Relaxed structures from a DFT study of the ligand transfer F* + SiI4 → I* + SiFI3, which hands I to a top Zn atom (originally bonded to 4 F and 1 O) on fluorinated wurtzite ZnO(10-10), with 11.9 F per nm²

They can include metastable forms and reference structures, such as a clean host or a free molecule. Learned potentials proposed many of the starting structures, and made any amorphous part.

A slab (F32I4O48SiZn64), relaxed in r2SCAN+rVV10 with the first 72 atoms held:
149
Lattice="12.232 0 0 -5.4269 10.9622 0 0 0 30" pbc="T T F"
F 7.604 2.604 6
F 3.189 5.344 6
F -1.225 8.085 6
F 6.592 10.825 6
F 5.708 0.108 6.566
F 1.293 2.848 6.566
F 9.11 5.589 6.566
F 4.696 8.329 6.566
Zn 0.763 1.065 7.164
Zn 8.58 3.806 7.164
Zn 4.166 6.546 7.164
Zn -0.249 9.287 7.164
Zn 6.806 1.475 7.353
Zn 2.391 4.216 7.353
Zn -2.023 6.957 7.353
Zn 5.794 9.697 7.353
O 2.419 0.333 7.753
O 10.237 3.073 7.753
O 5.822 5.814 7.753
O 1.407 8.554 7.753
F 8.484 0.379 7.923
F 4.069 3.119 7.923
F -0.345 5.86 7.923
F 7.472 8.6 7.923
O 11.643 0.29 8.563
Zn 10.093 1.431 8.645
O 7.228 3.031 8.563
Zn 5.678 4.171 8.645
O 2.813 5.771 8.563
Zn 1.264 6.912 8.645
O -1.601 8.512 8.563
Zn -3.151 9.652 8.645
Zn 3.641 1.34 8.679
Zn -0.774 4.081 8.679
Zn 7.043 6.822 8.679
Zn 2.629 9.562 8.679
F 5.519 0.695 8.988
F 1.105 3.436 8.988
F 8.922 6.176 8.988
F 4.507 8.917 8.988
Zn 12.2 0.006 10.413
Zn 7.785 2.747 10.413
Zn 3.371 5.487 10.413
Zn -1.044 8.228 10.413
O 9.46 1.704 10.505
O 5.045 4.444 10.505
O 0.63 7.185 10.505
O -3.784 9.925 10.505
O 3.331 1.725 10.573
O -1.083 4.466 10.573
O 6.734 7.206 10.573
O 2.319 9.947 10.573
Zn 6.114 0.017 10.766
Zn 1.699 2.757 10.766
Zn -2.716 5.498 10.766
Zn 5.102 8.238 10.766
Zn 9.171 0.023 11.44
Zn 10.832 2.724 11.447
Zn 4.756 2.763 11.44
Zn 0.342 5.504 11.44
Zn 6.417 5.465 11.447
Zn -4.073 8.244 11.44
Zn 2.002 8.205 11.447
Zn -2.412 10.946 11.447
O 0.27 1.677 11.48
O 6.446 1.766 11.519
O 8.087 4.417 11.48
O 2.031 4.507 11.519
O -2.384 7.247 11.519
O 3.673 7.158 11.48
O -0.742 9.898 11.48
O 5.433 9.988 11.519
O 2.48 0.293 13.341
O 8.669 0.387 13.313
Zn 0.795 1.323 13.345
O 10.299 3.031 13.346
O 4.25 3.128 13.311
Zn 8.611 4.064 13.348
O 5.883 5.772 13.344
O -0.155 5.882 13.301
Zn 4.196 6.8 13.346
O 1.472 8.516 13.346
O 7.653 8.611 13.307
Zn -0.21 9.55 13.345
Zn 6.988 1.403 13.374
Zn 2.573 4.151 13.375
Zn -1.839 6.893 13.376
Zn 5.978 9.634 13.375
Zn 3.914 1.376 14.049
Zn -0.498 4.126 14.03
Zn 7.326 6.852 14.044
Zn 2.909 9.595 14.049
O 5.551 0.34 14.217
O 1.133 3.08 14.203
O 8.959 5.817 14.194
O 4.544 8.556 14.201
O 11.672 0.338 14.339
O 7.264 3.063 14.336
O 2.838 5.817 14.337
O -1.561 8.56 14.335
Zn 9.993 1.371 14.437
Zn 5.591 4.104 14.427
Zn 1.161 6.854 14.438
Zn -3.244 9.586 14.421
F 3.301 2.018 15.836
F -1.064 4.881 15.778
F 6.75 7.53 15.825
F 2.309 10.259 15.835
Zn 1.416 2.703 16.095
Zn 9.279 5.445 16.101
Zn 4.866 8.158 16.085
Zn 0.427 10.925 16.111
Zn 0.074 0.06 16.192
Zn 7.899 2.795 16.197
Zn 3.466 5.522 16.19
Zn -0.93 8.297 16.192
O 9.435 1.64 16.297
O 5.011 4.377 16.269
O 0.62 7.159 16.298
O -3.805 9.883 16.267
F -2.576 7.253 16.816
F 6.283 1.733 16.899
F 1.837 4.474 16.865
F 5.277 9.935 16.86
O 7.999 4.484 16.992
O 0.239 1.702 17.086
O 3.671 7.169 17.059
O -0.792 9.946 17.075
Zn 9.03 0.045 17.456
Zn 4.595 2.825 17.455
Zn 0.177 5.586 17.491
Zn 8.009 8.317 17.476
Zn 2.01 7.886 17.649
Zn -2.462 10.68 17.628
Zn 10.802 2.374 17.711
Zn 6.368 5.181 17.668
F -1.043 4.236 18.145
F 3.5 1.481 18.278
F 6.887 6.968 18.264
F 2.489 9.667 18.268
F 9.943 1.053 18.83
F 5.409 3.941 18.823
F 1.192 6.565 18.812
F -3.404 9.459 18.819
I -1.867 6.91 20.22
I 8.222 3.601 20.454
I -0.044 3.373 21.123
Si -2.053 4.745 21.356
I -2.41 5.184 23.726

A slab (F32I4O48SiZn64), relaxed in r2SCAN+rVV10 with the first 72 atoms held:
149
Lattice="12.232 0 0 -5.4269 10.9622 0 0 0 30" pbc="T T F"
F 7.604 2.604 6
F 3.189 5.344 6
F -1.225 8.085 6
F 6.592 10.825 6
F 5.708 0.108 6.566
F 1.293 2.848 6.566
F 9.11 5.589 6.566
F 4.696 8.329 6.566
Zn 0.763 1.065 7.164
Zn 8.58 3.806 7.164
Zn 4.166 6.546 7.164
Zn -0.249 9.287 7.164
Zn 6.806 1.475 7.353
Zn 2.391 4.216 7.353
Zn -2.023 6.957 7.353
Zn 5.794 9.697 7.353
O 2.419 0.333 7.753
O 10.237 3.073 7.753
O 5.822 5.814 7.753
O 1.407 8.554 7.753
F 8.484 0.379 7.923
F 4.069 3.119 7.923
F -0.345 5.86 7.923
F 7.472 8.6 7.923
O 11.643 0.29 8.563
Zn 10.093 1.431 8.645
O 7.228 3.031 8.563
Zn 5.678 4.171 8.645
O 2.813 5.771 8.563
Zn 1.264 6.912 8.645
O -1.601 8.512 8.563
Zn -3.151 9.652 8.645
Zn 3.641 1.34 8.679
Zn -0.774 4.081 8.679
Zn 7.043 6.822 8.679
Zn 2.629 9.562 8.679
F 5.519 0.695 8.988
F 1.105 3.436 8.988
F 8.922 6.176 8.988
F 4.507 8.917 8.988
Zn 12.2 0.006 10.413
Zn 7.785 2.747 10.413
Zn 3.371 5.487 10.413
Zn -1.044 8.228 10.413
O 9.46 1.704 10.505
O 5.045 4.444 10.505
O 0.63 7.185 10.505
O -3.784 9.925 10.505
O 3.331 1.725 10.573
O -1.083 4.466 10.573
O 6.734 7.206 10.573
O 2.319 9.947 10.573
Zn 6.114 0.017 10.766
Zn 1.699 2.757 10.766
Zn -2.716 5.498 10.766
Zn 5.102 8.238 10.766
Zn 9.171 0.023 11.44
Zn 10.832 2.724 11.447
Zn 4.756 2.763 11.44
Zn 0.342 5.504 11.44
Zn 6.417 5.465 11.447
Zn -4.073 8.244 11.44
Zn 2.002 8.205 11.447
Zn -2.412 10.946 11.447
O 0.27 1.677 11.48
O 6.446 1.766 11.519
O 8.087 4.417 11.48
O 2.031 4.507 11.519
O -2.384 7.247 11.519
O 3.673 7.158 11.48
O -0.742 9.898 11.48
O 5.433 9.988 11.519
O 2.486 0.296 13.344
O 8.662 0.393 13.307
Zn 0.797 1.321 13.343
O 10.294 3.033 13.34
O 4.258 3.127 13.315
Zn 8.608 4.064 13.349
O 5.888 5.77 13.35
O -0.16 5.87 13.308
Zn 4.207 6.81 13.344
O 1.468 8.512 13.344
O 7.655 8.611 13.307
Zn -0.214 9.546 13.347
Zn 6.981 1.411 13.379
Zn 2.577 4.145 13.372
Zn -1.84 6.884 13.373
Zn 5.985 9.643 13.372
Zn -0.499 4.116 14.04
Zn 7.322 6.858 14.048
Zn 2.9 9.6 14.044
Zn 3.916 1.379 14.064
O 5.55 0.335 14.218
O 1.136 3.074 14.196
O 8.955 5.817 14.211
O 4.546 8.573 14.185
O 7.256 3.075 14.344
O 2.86 5.81 14.32
O -1.572 8.553 14.328
O 11.682 0.338 14.351
Zn 9.997 1.368 14.422
Zn 5.577 4.111 14.448
Zn 1.183 6.838 14.428
Zn -3.244 9.59 14.417
F 3.316 2.06 15.844
F -1.099 4.761 15.821
F 6.726 7.543 15.829
F 2.324 10.272 15.829
Zn 1.428 2.706 16.089
Zn 9.26 5.425 16.104
Zn 4.848 8.215 16.078
Zn 0.433 10.909 16.111
Zn 0.093 0.075 16.207
Zn 7.889 2.792 16.198
Zn 3.486 5.545 16.185
Zn -0.929 8.251 16.17
O 9.446 1.656 16.273
O 5.019 4.391 16.308
O 0.609 7.113 16.269
O -3.797 9.876 16.267
F 1.826 4.513 16.785
F 6.279 1.725 16.872
F -2.555 7.207 16.869
F 5.288 9.962 16.899
O 3.586 7.237 16.974
O 0.241 1.725 17.091
O 8.044 4.446 17.067
O -0.749 9.884 17.07
Zn 8.009 8.298 17.445
Zn 9.032 0.097 17.472
Zn 4.606 2.817 17.502
Zn 0.19 5.569 17.484
Zn -2.419 10.585 17.65
Zn 10.796 2.444 17.654
Zn 6.39 5.15 17.696
Zn 1.958 7.928 17.668
F 3.57 1.381 18.252
F -0.969 4.241 18.253
F 6.903 6.951 18.261
F 2.496 9.712 18.268
F 9.866 1.207 18.824
F 5.529 3.854 18.849
F 0.968 6.733 18.832
F -3.404 9.391 18.818
I 2.069 3.576 20.07
I 4.242 6.927 20.308
Si 2.76 5.421 21.534
I 0.811 6.616 22.351
I 3.993 4.464 23.403

A slab (F32I4O48SiZn64), relaxed in r2SCAN+rVV10 with the first 72 atoms held:
149
Lattice="12.232 0 0 -5.4269 10.9622 0 0 0 30" pbc="T T F"
F 7.604 2.604 6
F 3.189 5.344 6
F -1.225 8.085 6
F 6.592 10.825 6
F 5.708 0.108 6.566
F 1.293 2.848 6.566
F 9.11 5.589 6.566
F 4.696 8.329 6.566
Zn 0.763 1.065 7.164
Zn 8.58 3.806 7.164
Zn 4.166 6.546 7.164
Zn -0.249 9.287 7.164
Zn 6.806 1.475 7.353
Zn 2.391 4.216 7.353
Zn -2.023 6.957 7.353
Zn 5.794 9.697 7.353
O 2.419 0.333 7.753
O 10.237 3.073 7.753
O 5.822 5.814 7.753
O 1.407 8.554 7.753
F 8.484 0.379 7.923
F 4.069 3.119 7.923
F -0.345 5.86 7.923
F 7.472 8.6 7.923
O 11.643 0.29 8.563
Zn 10.093 1.431 8.645
O 7.228 3.031 8.563
Zn 5.678 4.171 8.645
O 2.813 5.771 8.563
Zn 1.264 6.912 8.645
O -1.601 8.512 8.563
Zn -3.151 9.652 8.645
Zn 3.641 1.34 8.679
Zn -0.774 4.081 8.679
Zn 7.043 6.822 8.679
Zn 2.629 9.562 8.679
F 5.519 0.695 8.988
F 1.105 3.436 8.988
F 8.922 6.176 8.988
F 4.507 8.917 8.988
Zn 12.2 0.006 10.413
Zn 7.785 2.747 10.413
Zn 3.371 5.487 10.413
Zn -1.044 8.228 10.413
O 9.46 1.704 10.505
O 5.045 4.444 10.505
O 0.63 7.185 10.505
O -3.784 9.925 10.505
O 3.331 1.725 10.573
O -1.083 4.466 10.573
O 6.734 7.206 10.573
O 2.319 9.947 10.573
Zn 6.114 0.017 10.766
Zn 1.699 2.757 10.766
Zn -2.716 5.498 10.766
Zn 5.102 8.238 10.766
Zn 9.171 0.023 11.44
Zn 10.832 2.724 11.447
Zn 4.756 2.763 11.44
Zn 0.342 5.504 11.44
Zn 6.417 5.465 11.447
Zn -4.073 8.244 11.44
Zn 2.002 8.205 11.447
Zn -2.412 10.946 11.447
O 0.27 1.677 11.48
O 6.446 1.766 11.519
O 8.087 4.417 11.48
O 2.031 4.507 11.519
O -2.384 7.247 11.519
O 3.673 7.158 11.48
O -0.742 9.898 11.48
O 5.433 9.988 11.519
O 2.483 0.291 13.34
O 8.662 0.389 13.307
Zn 0.8 1.325 13.343
O 10.303 3.037 13.344
O 4.246 3.131 13.309
Zn 8.614 4.063 13.346
O 5.881 5.774 13.343
O -0.154 5.877 13.311
Zn 4.192 6.802 13.347
O 1.47 8.51 13.348
O 7.66 8.609 13.308
Zn -0.213 9.544 13.347
Zn 6.984 1.409 13.375
Zn 2.567 4.156 13.38
Zn -1.837 6.89 13.378
Zn 5.986 9.632 13.367
Zn 3.914 1.377 14.048
Zn 7.328 6.85 14.036
Zn 2.9 9.599 14.046
Zn -0.495 4.124 14.052
O 5.551 0.338 14.21
O 1.135 3.074 14.209
O 8.959 5.813 14.205
O 4.543 8.567 14.186
O 11.672 0.337 14.327
O 7.262 3.072 14.337
O 2.84 5.82 14.342
O -1.554 8.551 14.347
Zn 9.995 1.37 14.416
Zn 5.582 4.106 14.424
Zn -3.232 9.584 14.419
Zn 1.16 6.854 14.455
F 3.319 2.012 15.838
F -1.075 4.845 15.815
F 6.748 7.53 15.818
F 2.3 10.257 15.835
Zn 1.433 2.681 16.101
Zn 9.262 5.434 16.106
Zn 4.869 8.185 16.065
Zn 0.414 10.926 16.105
Zn 0.072 0.056 16.174
Zn 7.89 2.796 16.195
Zn 3.477 5.525 16.2
Zn -0.936 8.286 16.22
O 9.436 1.644 16.267
O 5.023 4.375 16.272
O 0.62 7.155 16.321
O -3.804 9.886 16.257
F 1.857 4.458 16.828
F -2.596 7.244 16.82
F 6.279 1.731 16.893
F 5.272 9.954 16.87
O 3.695 7.183 17.04
O 0.241 1.686 17.082
O 8.038 4.452 17.057
O -0.806 9.952 17.071
Zn 7.985 8.326 17.442
Zn 9.021 0.077 17.454
Zn 4.602 2.828 17.482
Zn 0.202 5.563 17.508
Zn 2.04 7.903 17.645
Zn -2.469 10.674 17.648
Zn 10.799 2.388 17.657
Zn 6.377 5.171 17.657
F -0.943 4.179 18.208
F 3.484 1.486 18.284
F 6.922 6.95 18.26
F 2.507 9.681 18.269
F 1.401 6.447 18.749
F 9.843 1.172 18.823
F 5.427 3.951 18.828
F -3.44 9.446 18.811
I -1.49 7.067 20.013
I 1.132 4.075 21.002
Si 0.29 6.298 21.553
I 2.076 7.955 21.596
I -0.741 6.195 23.76

A slab (F31IO48Zn64), relaxed in r2SCAN+rVV10 with the first 72 atoms held:
144
Lattice="12.232 0 0 -5.4269 10.9622 0 0 0 30" pbc="T T F"
F 7.604 2.604 6
F 3.189 5.344 6
F -1.225 8.085 6
F 6.592 10.825 6
F 5.708 0.108 6.566
F 1.293 2.848 6.566
F 9.11 5.589 6.566
F 4.696 8.329 6.566
Zn 0.763 1.065 7.164
Zn 8.58 3.806 7.164
Zn 4.166 6.546 7.164
Zn -0.249 9.287 7.164
Zn 6.806 1.475 7.353
Zn 2.391 4.216 7.353
Zn -2.023 6.957 7.353
Zn 5.794 9.697 7.353
O 2.419 0.333 7.753
O 10.237 3.073 7.753
O 5.822 5.814 7.753
O 1.407 8.554 7.753
F 8.484 0.379 7.923
F 4.069 3.119 7.923
F -0.345 5.86 7.923
F 7.472 8.6 7.923
O 11.643 0.29 8.563
Zn 10.093 1.431 8.645
O 7.228 3.031 8.563
Zn 5.678 4.171 8.645
O 2.813 5.771 8.563
Zn 1.264 6.912 8.645
O -1.601 8.512 8.563
Zn -3.151 9.652 8.645
Zn 3.641 1.34 8.679
Zn -0.774 4.081 8.679
Zn 7.043 6.822 8.679
Zn 2.629 9.562 8.679
F 5.519 0.695 8.988
F 1.105 3.436 8.988
F 8.922 6.176 8.988
F 4.507 8.917 8.988
Zn 12.2 0.006 10.413
Zn 7.785 2.747 10.413
Zn 3.371 5.487 10.413
Zn -1.044 8.228 10.413
O 9.46 1.704 10.505
O 5.045 4.444 10.505
O 0.63 7.185 10.505
O -3.784 9.925 10.505
O 3.331 1.725 10.573
O -1.083 4.466 10.573
O 6.734 7.206 10.573
O 2.319 9.947 10.573
Zn 6.114 0.017 10.766
Zn 1.699 2.757 10.766
Zn -2.716 5.498 10.766
Zn 5.102 8.238 10.766
Zn 9.171 0.023 11.44
Zn 10.832 2.724 11.447
Zn 4.756 2.763 11.44
Zn 0.342 5.504 11.44
Zn 6.417 5.465 11.447
Zn -4.073 8.244 11.44
Zn 2.002 8.205 11.447
Zn -2.412 10.946 11.447
O 0.27 1.677 11.48
O 6.446 1.766 11.519
O 8.087 4.417 11.48
O 2.031 4.507 11.519
O -2.384 7.247 11.519
O 3.673 7.158 11.48
O -0.742 9.898 11.48
O 5.433 9.988 11.519
O 2.483 0.289 13.344
O 8.663 0.39 13.306
Zn 0.801 1.324 13.345
O 10.298 3.04 13.343
O 4.248 3.131 13.307
Zn 8.61 4.07 13.349
O 5.882 5.775 13.342
O -0.16 5.875 13.306
Zn 4.196 6.805 13.347
O 1.469 8.514 13.34
O 7.658 8.609 13.311
Zn -0.215 9.547 13.349
Zn 6.985 1.411 13.375
Zn 2.571 4.152 13.375
Zn -1.841 6.891 13.378
Zn 5.979 9.626 13.373
Zn 3.914 1.379 14.049
Zn -0.498 4.123 14.042
Zn 2.904 9.597 14.043
Zn 7.317 6.857 14.052
O 5.55 0.342 14.207
O 1.134 3.08 14.209
O 8.954 5.822 14.211
O 4.54 8.56 14.207
O 11.676 0.333 14.329
O 7.254 3.078 14.335
O 2.842 5.816 14.337
Zn 10 1.367 14.41
Zn 5.576 4.113 14.428
Zn 1.165 6.855 14.432
O -1.552 8.547 14.352
Zn -3.231 9.579 14.425
F 3.32 2.056 15.828
F -1.078 4.843 15.814
F 6.713 7.516 15.833
F 2.297 10.252 15.82
Zn 1.436 2.703 16.102
Zn 9.254 5.448 16.111
Zn 4.836 8.182 16.102
Zn 0.426 10.931 16.104
Zn 0.088 0.044 16.177
Zn 7.894 2.804 16.188
Zn 3.449 5.548 16.199
Zn -0.916 8.274 16.219
O 9.436 1.654 16.257
O 5.001 4.407 16.271
O 0.638 7.13 16.294
O -3.799 9.861 16.268
F 6.275 1.747 16.876
F 1.822 4.488 16.886
F -2.55 7.221 16.885
F 5.275 9.955 16.867
O 8.02 4.463 17.046
O 0.245 1.689 17.061
O 3.609 7.207 17.063
O -0.794 9.946 17.055
Zn 9.035 0.105 17.448
Zn 4.604 2.839 17.469
Zn 0.13 5.565 17.47
Zn 8.014 8.313 17.477
Zn 10.805 2.383 17.648
Zn 6.368 5.183 17.651
Zn 1.982 7.952 17.698
Zn -2.451 10.657 17.659
F -1.01 4.168 18.213
F 3.503 1.479 18.26
F 6.904 6.959 18.265
F 2.512 9.755 18.261
F 9.866 1.18 18.826
F 5.414 3.965 18.821
F -3.409 9.443 18.827
I 0.637 6.912 19.642

A slab (F32I4O48SiZn64), relaxed in r2SCAN+rVV10 with the first 72 atoms held:
149
Lattice="12.232 0 0 -5.4269 10.9622 0 0 0 30" pbc="T T F"
F 7.604 2.604 6
F 3.189 5.344 6
F -1.225 8.085 6
F 6.592 10.825 6
F 5.708 0.108 6.566
F 1.293 2.848 6.566
F 9.11 5.589 6.566
F 4.696 8.329 6.566
Zn 0.763 1.065 7.164
Zn 8.58 3.806 7.164
Zn 4.166 6.546 7.164
Zn -0.249 9.287 7.164
Zn 6.806 1.475 7.353
Zn 2.391 4.216 7.353
Zn -2.023 6.957 7.353
Zn 5.794 9.697 7.353
O 2.419 0.333 7.753
O 10.237 3.073 7.753
O 5.822 5.814 7.753
O 1.407 8.554 7.753
F 8.484 0.379 7.923
F 4.069 3.119 7.923
F -0.345 5.86 7.923
F 7.472 8.6 7.923
O 11.643 0.29 8.563
Zn 10.093 1.431 8.645
O 7.228 3.031 8.563
Zn 5.678 4.171 8.645
O 2.813 5.771 8.563
Zn 1.264 6.912 8.645
O -1.601 8.512 8.563
Zn -3.151 9.652 8.645
Zn 3.641 1.34 8.679
Zn -0.774 4.081 8.679
Zn 7.043 6.822 8.679
Zn 2.629 9.562 8.679
F 5.519 0.695 8.988
F 1.105 3.436 8.988
F 8.922 6.176 8.988
F 4.507 8.917 8.988
Zn 12.2 0.006 10.413
Zn 7.785 2.747 10.413
Zn 3.371 5.487 10.413
Zn -1.044 8.228 10.413
O 9.46 1.704 10.505
O 5.045 4.444 10.505
O 0.63 7.185 10.505
O -3.784 9.925 10.505
O 3.331 1.725 10.573
O -1.083 4.466 10.573
O 6.734 7.206 10.573
O 2.319 9.947 10.573
Zn 6.114 0.017 10.766
Zn 1.699 2.757 10.766
Zn -2.716 5.498 10.766
Zn 5.102 8.238 10.766
Zn 9.171 0.023 11.44
Zn 10.832 2.724 11.447
Zn 4.756 2.763 11.44
Zn 0.342 5.504 11.44
Zn 6.417 5.465 11.447
Zn -4.073 8.244 11.44
Zn 2.002 8.205 11.447
Zn -2.412 10.946 11.447
O 0.27 1.677 11.48
O 6.446 1.766 11.519
O 8.087 4.417 11.48
O 2.031 4.507 11.519
O -2.384 7.247 11.519
O 3.673 7.158 11.48
O -0.742 9.898 11.48
O 5.433 9.988 11.519
O 2.481 0.29 13.343
O 8.665 0.386 13.311
Zn 0.797 1.323 13.347
O 10.299 3.035 13.347
O 4.252 3.133 13.306
Zn 8.615 4.071 13.345
O 5.882 5.775 13.343
O -0.161 5.875 13.306
Zn 4.197 6.805 13.348
O 1.47 8.513 13.342
O 7.657 8.612 13.31
Zn -0.215 9.54 13.346
Zn 6.987 1.407 13.373
Zn 2.573 4.148 13.374
Zn -1.836 6.901 13.376
Zn 5.974 9.626 13.377
Zn 3.916 1.38 14.038
Zn -0.496 4.121 14.04
Zn 7.315 6.859 14.049
Zn 2.902 9.597 14.055
O 5.546 0.335 14.196
O 1.135 3.079 14.208
O 8.958 5.829 14.195
O 4.538 8.557 14.214
O 11.673 0.333 14.333
O 7.26 3.075 14.319
O 2.84 5.814 14.334
Zn 9.996 1.366 14.425
Zn 5.584 4.109 14.432
Zn 1.166 6.853 14.431
O -1.552 8.551 14.364
Zn -3.235 9.582 14.425
F 3.318 2.057 15.815
F -1.078 4.836 15.817
F 6.724 7.532 15.829
F 2.285 10.253 15.833
Zn 1.438 2.7 16.103
Zn 9.257 5.462 16.091
Zn 4.838 8.175 16.111
Zn 0.411 10.926 16.089
Zn 0.083 0.049 16.183
Zn 7.889 2.801 16.177
Zn 3.458 5.529 16.188
Zn -0.916 8.285 16.232
O 9.426 1.648 16.277
O 5.005 4.396 16.273
O 0.632 7.128 16.294
O -3.798 9.87 16.271
F 6.233 1.771 16.794
F 1.814 4.489 16.887
F -2.547 7.222 16.891
F 5.276 9.951 16.866
O 7.998 4.482 16.988
O 0.229 1.702 17.053
O 3.621 7.179 17.063
O -0.785 9.952 17.085
Zn 9.037 0.1 17.474
Zn 4.586 2.826 17.465
Zn 0.122 5.56 17.463
Zn 8.006 8.314 17.472
Zn 10.794 2.389 17.663
Zn 6.371 5.176 17.675
Zn 1.987 7.91 17.685
Zn -2.458 10.658 17.664
F 3.426 1.501 18.245
F -1.032 4.181 18.225
F 6.89 6.967 18.265
F 2.572 9.685 18.259
F 9.92 1.141 18.844
F 5.365 3.974 18.824
F -3.412 9.434 18.827
I 0.617 6.913 19.643
I 6.463 0.847 20.149
I 8.513 4.294 20.423
Si 6.916 2.817 21.511
I 4.9 3.942 22.219
F 7.63 2.277 22.817

A slab (F32I4O48SiZn64), relaxed in r2SCAN+rVV10 with the first 72 atoms held:
149
Lattice="12.232 0 0 -5.4269 10.9622 0 0 0 30" pbc="T T F"
F 7.604 2.604 6
F 3.189 5.344 6
F -1.225 8.085 6
F 6.592 10.825 6
F 5.708 0.108 6.566
F 1.293 2.848 6.566
F 9.11 5.589 6.566
F 4.696 8.329 6.566
Zn 0.763 1.065 7.164
Zn 8.58 3.806 7.164
Zn 4.166 6.546 7.164
Zn -0.249 9.287 7.164
Zn 6.806 1.475 7.353
Zn 2.391 4.216 7.353
Zn -2.023 6.957 7.353
Zn 5.794 9.697 7.353
O 2.419 0.333 7.753
O 10.237 3.073 7.753
O 5.822 5.814 7.753
O 1.407 8.554 7.753
F 8.484 0.379 7.923
F 4.069 3.119 7.923
F -0.345 5.86 7.923
F 7.472 8.6 7.923
O 11.643 0.29 8.563
Zn 10.093 1.431 8.645
O 7.228 3.031 8.563
Zn 5.678 4.171 8.645
O 2.813 5.771 8.563
Zn 1.264 6.912 8.645
O -1.601 8.512 8.563
Zn -3.151 9.652 8.645
Zn 3.641 1.34 8.679
Zn -0.774 4.081 8.679
Zn 7.043 6.822 8.679
Zn 2.629 9.562 8.679
F 5.519 0.695 8.988
F 1.105 3.436 8.988
F 8.922 6.176 8.988
F 4.507 8.917 8.988
Zn 12.2 0.006 10.413
Zn 7.785 2.747 10.413
Zn 3.371 5.487 10.413
Zn -1.044 8.228 10.413
O 9.46 1.704 10.505
O 5.045 4.444 10.505
O 0.63 7.185 10.505
O -3.784 9.925 10.505
O 3.331 1.725 10.573
O -1.083 4.466 10.573
O 6.734 7.206 10.573
O 2.319 9.947 10.573
Zn 6.114 0.017 10.766
Zn 1.699 2.757 10.766
Zn -2.716 5.498 10.766
Zn 5.102 8.238 10.766
Zn 9.171 0.023 11.44
Zn 10.832 2.724 11.447
Zn 4.756 2.763 11.44
Zn 0.342 5.504 11.44
Zn 6.417 5.465 11.447
Zn -4.073 8.244 11.44
Zn 2.002 8.205 11.447
Zn -2.412 10.946 11.447
O 0.27 1.677 11.48
O 6.446 1.766 11.519
O 8.087 4.417 11.48
O 2.031 4.507 11.519
O -2.384 7.247 11.519
O 3.673 7.158 11.48
O -0.742 9.898 11.48
O 5.433 9.988 11.519
O 2.481 0.28 13.349
O 8.667 0.389 13.312
Zn 0.796 1.318 13.348
O 10.316 3.035 13.35
O 4.253 3.131 13.313
Zn 8.631 4.061 13.339
O 5.876 5.778 13.336
O -0.149 5.859 13.318
Zn 4.198 6.82 13.347
O 1.471 8.517 13.348
O 7.648 8.602 13.314
Zn -0.216 9.55 13.347
Zn 6.995 1.415 13.37
Zn 2.579 4.158 13.371
Zn -1.823 6.885 13.367
Zn 5.966 9.619 13.373
Zn 3.907 1.378 14.049
Zn 7.322 6.846 14.039
Zn -0.454 4.09 14.052
Zn 2.888 9.612 14.078
O 5.552 0.35 14.179
O 1.181 3.058 14.21
O 8.965 5.819 14.187
O 4.528 8.566 14.228
O 11.664 0.325 14.311
O 7.264 3.086 14.324
O 2.845 5.826 14.332
O -1.563 8.548 14.332
Zn 10 1.368 14.432
Zn 5.585 4.113 14.416
Zn 1.166 6.859 14.441
Zn -3.242 9.576 14.43
F -1.057 4.791 15.821
F 6.699 7.416 15.849
F 3.394 1.996 15.876
F 2.263 10.29 15.852
Zn 5.823 0.021 16.083
Zn 1.524 2.676 16.121
Zn 9.296 5.442 16.068
Zn 4.829 8.182 16.117
Zn 0.058 0.058 16.171
Zn 7.877 2.824 16.181
Zn 3.486 5.54 16.173
Zn -0.918 8.303 16.196
O 9.398 1.655 16.272
O 5.064 4.435 16.276
O 0.619 7.162 16.305
O -3.87 9.825 16.274
F 1.847 4.502 16.801
O 0.135 1.767 16.906
F 6.234 1.798 16.851
F -2.533 7.213 16.853
F 5.266 9.954 16.869
O 8.09 4.472 17.05
O -0.891 10.013 16.955
O 3.667 7.155 17.095
Zn 0.186 5.557 17.444
Zn 7.987 8.252 17.439
Zn 9.044 0.113 17.492
Zn 4.683 2.957 17.547
Zn 10.765 2.487 17.605
Zn 6.441 5.256 17.598
Zn 2.005 7.842 17.719
Zn -2.536 10.563 17.681
F -0.952 4.24 18.266
F 6.863 6.992 18.322
F 2.643 9.616 18.251
F 9.961 1.202 18.813
F 1.131 6.51 18.828
F -3.346 9.228 18.838
F 5.661 4.016 18.859
I 2.929 1.803 19.039
F 0.251 9.091 19.397
I 6.871 1.075 20.281
Si 0.79 9.741 20.75
I 2.647 8.393 21.512
I -1.079 9.703 22.285
